First-principles data

Crystal  System  Method  Remark  Core-level Hf 4f7/2 binding energy (from the vacuum level of the adsorbate-free surface, calibrated to one measured line) [eV]
clean (-111) face of HfO2 in the monoclinic phase  surface Hf atom (bonded to 6 O, and to F of the adsorbate; 1.0 Å below the adsorbate-free surface's top heavy atom; one of 3 alike) beside reacted NF3 (split into NO (with O from the slab, with no bond to the surface) and 3 × F (on Hf)), adsorbed at an areal density of 0.76/nm²  PBEsol ΔSCF on r2SCAN+rVV10 geometries  its lab check passed, but had no case like this; its calibration, in a metal, may not carry over; other products may be lower; less sure for a transition metal in a compound  21.40